Computed values

## Pb3S2Se [Cmcm]
PBE results
hole effective mass (harmonic mean over directions): 0.144 m_e

## Tl2ClI [Amm2], -4.5% strain applied along the [100] axis
PBEsol results
electron effective mass m*: 0.29 m_e